When Ag2S2Sr (No. 15) is calculated with r²SCAN, the harmonic average of the effective mass of holes over crystal directions is 0.901 m₀. When CoMn7 (Fm-3m) is calculated with TM (remark: not the ground state; doubtful), the N(E) within ~0.2 eV of E_F is 1.391 states/eV per atom. We ran GGA-PBEsol on Ba2IrCuCd4 (Amm2) and found that its mean atomic volume is 24.6 Å^3/atom. We ran HSE06 on ordered Mg0.5Cd0.5Te (No. 38) (under uniaxial strain of +1% in the [010] direction) and found that its mean atomic volume is 35.4 Å^3/atom. When C7H7NO3S (No. 2) (at 4 gigapascals) is calculated with r2SCAN+D3(BJ), the lowest optical-branch frequency at the BZ center (negative for an imaginary mode) is 67.83 cm^-1. We ran Hartree-Fock on Al5AsP2Sb2 (No. 1) (remark: doubtful: it includes the strain energy of another functional's geometry) and found that its relative energy vs. Imm2 ordering is -9.887 meV atom⁻¹. When Hf3Te2 (No. 139) ((001) in-plane biaxial strain of +1.2%) is calculated with HSE06+D3(BJ), the mean atomic volume is 23.2 Å^3/atom. When ZrCoSi (Pnma) (-3% biaxial strain in the (100) plane) is calculated with HISS, the mean atomic volume is 13.8 Å^3/atom.